## SrCdC2N4 (P2/m)
PET-OMAD-S (machine-learned potential) results
energy of mixing from CdCN2 and SrCN2 in the R-3m structure: 18.79 meV/atom